Simulation summary

Compound & Space group & System & Theory & Computed energy band gap [eV] \\
\hline
Cu6Zn intermetallic & R-3, #148 & (10-11) face, 8.5 Å film & vdW-DF3-opt2 & 0.00 \\